Simulation summary

compound  symmetry  case  observed  functional  result
Ge₂Si  P3m1  -  -  PET-OMat-S (machine-learned potential)  bulk modulus B0 67 GPa
AlGaCu₂O₄  P-3m1  -0.5% uniaxial strain along [11-20]  -  PBEsol  me* 0.54 m_0
zinc-blende AlAs  F-43m  +1% biaxial strain in the (111) plane  unstrained AlAs (F-43m): smallest direct gap 3.1 eV (0 K, at zone centre)  GW (G0W0 from PBE)  calculated min. direct gap 2.514 eV
HgPb₂Se₃  P-3m1  -  -  PET-MAD-S 1.6 (machine-learned potential)  softest optical mode frequency at q = 0 (negative if unstable) 38.43 1/cm
GaIn₂N₃  P-3m1  +1.5% biaxial strain in the (10-10) plane  -  PET-OMAD-S (machine-learned potential)  strain energy Es 4.941 meV per atom; average in-plane stress (σxx + σyy)/2 (tensile > 0) 4.526 GPa
Si₂N₂O  Cmc2₁  -  -  vdW-DF  me* 0.59 m_0
Al₂NiTa  I4/mmm  at 4.5 GPa  -  PBE  electronic density of states near the Fermi level (within about 0.2 eV) 0.826 states/eV per atom; average Fermi velocity 2.659 10⁵ m/s
Cd₄SSeTe₂  Pm  at 4 GPa  -  PBEsol  average volume per atom 28 Å³/atom
W₃MoTe₈  Pm  -  -  LDA  electronic density of states near the Fermi level (within about 0.4 eV) 0.319 states/eV per atom
TaVO₄  P2₁  -  -  PBE  formation energy per atom -2.6 eV atom⁻¹
MnCrAl2  Fm-3m  -  -  PBE  net magnetic moment μ 1.1 μ_B/atom
TiMg₂GeO₆  R3  -  -  vdW-DF-cx  me* 1.35 m_0
AlScIn₂O₆  P4/mmm  -  -  PBE  theoretical density 5.555 g/cm^3; mean NN distance 2.052 angstrom; cell parameter a 3.924 angstrom; cell length c 7.716 angstrom; average In-site bond length (12 nearest neighbors) 2.761 angstrom
AlGaP₂  P3m1  -  -  PET-OMAD-S (machine-learned potential)  average volume per atom 20 Å³/atom
IrPtGeSi  Pmn2₁  -1% uniaxial strain along [010]  -  PBE  average volume per atom 16 Å³/atom
Ir₅Pt₃Si₄  P3m1  -  -  PBE  electronic density of states near the Fermi level (within about 0.4 eV) 0.495 states/eV per atom